We ran r2SCAN+U on orthoferrite YbFeO3 in Pnma and found that its distance to the next valence band of its spin is 0.00 eV.